## hydroxylated monoclinic ZrO2(-111), with 4.5 bridging OH per nm², C atom (in C3H9Si; bonded to 3 H and Si; one of 3 alike) of the adsorbed product of the step O-H* + SiMe3(NMe2) → O-SiMe3* + HNMe2, coverage 0.75 per nm²
r2SCAN ΔSCF on r2SCAN+rVV10 geometries results
remark: not checked against measurements; the product may have lower forms
core-level C 1s binding-energy shift (relative to C bonded to 3 H and Si in gaseous SiMe3(NMe2)): -0.79 eV
initial-state part of the C 1s shift (relative to C bonded to 3 H and Si in gaseous SiMe3(NMe2)): 0.27 eV
final-state (screening) part of the C 1s shift (relative to C bonded to 3 H and Si in gaseous SiMe3(NMe2)): -1.06 eV

## m-Hf₀.₅Zr₀.₅O₂ (1̄01) slab in vacuum (P21/c, 8 cation layers), alternating Hf/Zr layers, coverage of 3 HCl per 35 Å² surface cell on each side
r2SCAN on r2SCAN+rVV10 geometries results
remark: not checked against measurements; sensitive to the arrangement of H
magnitude of the difference between its faces' vacuum levels: 0.01 eV

## vacant O site near the boundary between non-crystalline Al₂O₃ and non-crystalline In₃GaZn₂O₈, z = 3.3 Å into a-Al₂O₃ (z = 0 at interface 1), bonding neighbors: 4 Al
HSE06 results
remark: one site in one model; one charge is only metastable; not converged with the cell's size; a lower structure may be missing; this method missed its lab check; includes rebonding
mass-weighted displacement ΔQ between the charge states (+2/0): 13.9 amu^½ Å

## *H₂O + *F → *HF + *OH on Mo(111)
RPBE//rev-vdW-DF2 results
remark: not checked against measurements
reaction energy (each species adsorbed separately): 0.61 eV

## cubic cobalt disilicide (space group No. 225), free-standing 3.01 nm thick (110) film, at 300 K, for charge transport in the [11̄0] direction in a slab of 16 atomic planes
RPBE on rescaled r2SCAN geometries results
remark: not checked against measurements
ballistic conductance per width: 27.0 G₀/nm
ballistic conductance per cross-sectional area: 0.688 ×10¹⁵ S/m²
ratio to the bulk's ballistic conductance per area: 0.878
ratio to the bulk's conductivity (at the same constant relaxation time): 0.751

## the gas-phase dissociative electron attachment e⁻ + YBr2 → YBr + Br⁻
PBE0-D3(BJ)//ωB97X-D3(BJ) results
remark: not checked against measurements
thermochemical threshold energy at 0 K: 1.24 eV

## rutile SnO2 (space group P42/mnm), Br on O's site
HSE06 results
remark: a further charge may be stable; this method missed its lab check
highest stable charge: 1 e
lowest stable charge: 0.00 e

## a free-standing (111) film of 6 cation layers cut from polar orthorhombic (Pca21) HfO2, polar axis c, bare
r2SCAN+rVV10 results
remark: not checked against measurements; the k-mesh can miss a band edge
electron affinity (from the bulk band edge, polarization's positive face): 1.07 eV
electron affinity (from the bulk band edge, polarization's negative face): 3.79 eV

## atomic H adsorbed on bare β-Si3N4(10-10), coverage 0.76 per nm²
RPBE-D3//r2SCAN+rVV10 results
remark: not checked against measurements
adsorption energy (negative if bound): -3.78 eV
adsorption energy (against half a free H2 molecule): -1.50 eV

## the gas-phase dissociative ionization e⁻ + Nb(NtBu)H3 → Nb(NtBu)H2⁺ (rearranged) + H + 2 e⁻
ωB97M-V//ωB97X-D3(BJ) results
remark: not checked against measurements; unsure, as CCSD(T) disagrees; a ground state's spin is unsure
thermochemical threshold energy at 0 K: 9.89 eV

## H loss from cyclo[C(CH₃)CH₂CH₂CH₂CH₂]* to the surface, giving cyclo[C(CH₃)CH₂CH₂CH₂CH]* + H*, on Ru(0001)
optB88-vdW//rev-vdW-DF2 results
remark: the same calculation in rev-vdW-DF2 missed its lab check
activation barrier from the adsorbed reactant: 0.41 eV

## gaseous RhH3(CO)3
ωB97X-D3(BJ) results
dipole moment: 1.70 D

## NH₂-covered SiO₂(101) in the α-cristobalite phase with an areal density of 4.9 NH₂/nm², inhibitor layer of butanethiol (bound by BuSH + NH2* → C4H9S* + NH3), 0.6 molecules per nm² in a 1.63 nm² surface cell
r2SCAN+rVV10 results
remark: the slab has a lower form; this layer may not form
highest occupied level of the slab (relative to vacuum): -5.67 eV
lowest unoccupied level of the slab (relative to vacuum): -0.55 eV

## zinc-blende SiGe (space group F-43m), vacancy of Ge next to interstitial F, an ordered alloy, net spin 2 μB at charge -1 and 1 μB at charge -2
HISS results
remark: the spin is unsure; such values missed their lab check
vertical photoionization energy (electron release from charge -2): 0.23 eV
vertical emission energy if radiative (hole capture at charge -2): 1.12 eV

## wurtzite AlN co-doped with Ca (8.33% of cation sites) and Ta (4.17% of cation sites), zero stress, single Al₄₂Ca₄Ta₂N₄₈ SQS, monodomain state
PBEsol results
remark: not checked against measurements
elastic constant C11: 318 GPa
elastic constant C12: 131 GPa
elastic constant C13: 115 GPa
elastic constant C33: 276 GPa
elastic constant C44: 95 GPa

## Si-N hydrolysis in Si(OH)₃-NH₂ (SiN cluster model, aqueous, ethylenediamine-assisted), 3 additional explicit H₂O, etchant at 1 mol L⁻¹, associative reaction path
PBE0-D3(BJ)/SMD//B3LYP-D4 results
remark: this method missed its lab check; in ωB97M-V/SMD it lies below a neighboring minimum, so is no barrier from that side
Gibbs energy of the second transition state relative to the separated reactants (H transfer, 25 °C): -1.8 kJ/mol

## an O vacancy with added 2 H near the interface of amorphous Al2O3 on amorphous InGaZn4O7, 0.2 Å into the amorphous Al2O3 from interface 1
TASK results
remark: one site in one model; shallow levels aren't counted; the passivant doesn't stay bonded at the defect; a nearby site is lower; a lower state of another sort isn't counted; its depth differs with its charge
stable charge with the Fermi level at the VBM of amorphous InGaZn4O7: 4 e
stable charge with the Fermi level at the CBM of amorphous InGaZn4O7: 0.00 e

## cubic elemental rhodium (space group No. 225), cleavage on the (111) plane, fracture between adjacent planes of atoms initially 2.19 Å apart
PBEsol on rescaled r2SCAN geometries results
remark: not checked against measurements
relaxed work of separation (both faces together, in the 1×1 cell): 4.90 J/m²
rigid work of separation (both faces together, unrelaxed): 4.95 J/m²
peak traction (in rigid separation, estimated at r2SCAN's peak opening): 37.8 GPa

## strained Si(001)-2x1:Cl (−3.0% in-plane, negative for compression), reaction GeH4(g) + Cl* → H* + GeH3Cl(g) (exchange with a surface group; the two bonds swap partners) at a surface Si atom, 2.22 nm² supercell
r2SCAN+rVV10 results
remark: not checked against measurements
adsorption energy before reaction (negative if bound): -0.14 eV
reaction energy (from the separated reactants to the separated products): 0.22 eV
reaction energy (from the separated reactants to the adsorbed products, before desorption): 0.47 eV

## polar orthorhombic (Pca21) ZrO2 with Y on 12.5% of the cation sites and compensating vacancies on 3.12% of the O sites, with the dopants filling adjacent cation planes in turn, normal to the polar phase's c axis, stress-free, Zr28Y4O62 cell
r2SCAN+rVV10 results
remark: the polar phase is strongly distorted
effective coordination number of Y: 7.0
mean bond length of Y: 2.301 Å
effective coordination number of Zr: 6.6
mean bond length of Zr: 2.144 Å
effective coordination number of O: 3.4
mean bond length of O: 2.157 Å

## gas-phase reaction CH3C(CH2)NCH2 → CH2CCH2 + CH2NH
rev-vdW-DF2//PBE0-D3(BJ) results
remark: not checked against measurements
reaction enthalpy at 298 K: 142.2 kJ/mol

## 4H-carborundum, Rh in an interstitial position (Rhᵢ), net magnetization 2 μB (q = +1), 1 μB (q = 0), metastable geometry for q = +1
r2SCAN results
remark: a lower electronic state was found; other motions may carry the capture; the carrier changes its orbital on the way; such barriers missed their lab check, and real ones can be far lower
Marcus capture barrier (electron capture at charge +1): 1.41 eV

## isolated Rb⁰–Bi⁰ atom pair, vs. Ecm, classical scattering on the repulsive part of V(r), lowest state found
scalar-relativistic LDA results
remark: not checked against measurements
momentum-transfer cross section (at 100 eV): 5.80 Å²
momentum-transfer cross section (at 300 eV): 3.63 Å²
momentum-transfer cross section (at 1000 eV): 2.04 Å²
momentum-transfer cross section (at 3000 eV): 1.11 Å²

## the aqueous equilibrium [AlCl2(H2O)4]⁺ ⇌ [AlCl2(OH)(H2O)3] + H⁺
ωB97M-V/SMD//B3LYP-D4 with no outer waters and a literature proton hydration energy results
remark: this method missed its lab check; the method's mean absolute error on like measurements is 4.1 log units; a structure keeps a stray imaginary mode
pKa at 25 °C: 0.8
standard Gibbs energy of reaction at 25 °C: 4.8 kJ/mol

## 6-atom Rh cluster on the bare α-Al₂O₃(0001) surface, most stable three-dimensional or standing geometry
r2SCAN+rVV10 results
shortest Rh-Rh distance within the cluster: 2.37 Å
shortest distance to a surface O atom: 2.11 Å
net Bader charge on the cluster: -0.39 e
net Hirshfeld spin moment on the cluster: 5.7 μB
adhesion energy against the free cluster frozen in this shape (positive if bound): 6.66 eV

## reaction MoCl₄(g) + 12 SiHCl₃(g) → MoSi₂(s) + 10 SiCl₄(g) + 6 H₂(g)
optB88-vdW//rev-vdW-DF2 results
remark: this method missed its lab check, putting depositions too far uphill
electronic reaction energy: -3.20 eV
reaction free energy with each gas at 1 bar (200 °C): -3.78 eV
reaction free energy with each gas at 1 bar (300 °C): -3.86 eV
reaction free energy with each gas at 1 bar (400 °C): -3.94 eV

## bixbyite diindium trioxide (space group No. 206), S on the O site (S_{O}), overall spin moment 1 μB when the defect charge is +1, 0 μB when it is 0
DD-r2SCAN results
remark: one charge is never the lowest (negative U); such values missed their lab check
vertical emission energy if radiative (electron capture at charge +1): 0.64 eV
vertical photoionization energy (electron release from charge 0): 2.99 eV

## a-InGaZnO₄ at a low density of 5.53 g/cm³, Ga atom (with a share of the trapped electrons; neighbours O at 1.88, 1.92 and 1.95 Å; nearest metal Zn at 2.44 Å; 4.25 Å from the defect) at an O vacancy holding one H (charge -1; as H on metal; the missing O was bonded to 2 In and 1 Zn; nearest metals In at 2.0 Å, In at 2.1 Å, Zn at 2.7 Å, Zn at 3.5 Å and In at 3.6 Å)
r2SCAN ΔSCF results
remark: not checked against measurements; a learned potential made the glass; it may ionize in a larger cell; metals trap two of the electrons, and in HSE06 such forms are almost never as stable as charge +1; without the cell's charged background, about 0.2 eV higher per unit of positive charge
core-level Ga 2p binding-energy shift (relative to its element's mean in the defect-free film): -0.95 eV

## TS2 for cleavage of the Si–O bond of the SiO₂ model cluster Si(OH)₃-OSiF₃ by H₃PO₄ in water, 3 further explicit waters, etchant at 1 mol/L, associative path; at this point: Si-O breaks and H transfer
B3LYP-D4/C-PCM results
Si-O distance (bond to the leaving group): 2.271 Å
magnitude of the imaginary frequency: 160 cm-1

## monoclinic diarsenic triselenide (space group No. 12), W in an interstitial position (Wᵢ)
HSE06 results
remark: a lower state may be missing; spin-orbit coupling matters here, and is left out; less sure for a partly filled d or f shell; a charge may not be stable; this method missed its lab check
transition level above valence band (0/-2): 0.98 eV
transition level below conduction band (0/-2): 0.04 eV

## interstitial oxygen in amorphous indium gallium zinc oxide (In:Ga:Zn = 2:3:1), Q = -1, O coordination: 1 × Ga at 1.99 Å, 2 × In at 2.20, 2.20 Å
r2SCAN results
remark: a learned potential made the glass; a lower form of another sort isn't counted
Bader charge of that O: -0.93 e

## H-passivated Ge(110), reaction GeCl2(g) + H* → GeHCl2* (insertion in a surface bond) at a surface Ge atom, 1.36 nm² supercell
transition-state theory on RPBE//r2SCAN+rVV10 results
remark: not checked against measurements
log10 of the rate of crossing the barrier in s⁻¹ (from the gas at 1 Torr, per free site, 300 °C): -11.0
log10 of the rate of crossing the barrier in s⁻¹ (from the gas at 1 Torr, per free site, 400 °C): -9.1
log10 of the rate of crossing the barrier in s⁻¹ (from the gas at 1 Torr, per free site, 500 °C): -7.7